## galena (lead sulphide), (001)-oriented surface, t$_{film}$ = 17.5 Å
LDA results
average distance from each atom to its closest neighbor: 2.765 Å
vertical distance between the film's topmost and bottommost nuclei: 14.51 Å
smallest interatomic separation: 2.732 Å

## R8 Ge (space group R-3), neutral C interstitial, 32-atom cell, from the pure elements
r2SCAN results
remark: doubtful: it includes the strain energy of another functional's geometry
E$_{f}$: 2.88 eV